Calculated properties

Nb2VNi (space group Ama2), ε_[010] = +1.6%, uniaxial
functional: r2SCAN+SOC
density of states within about 0.2 eV of the Fermi energy: 1.289 states/eV per atom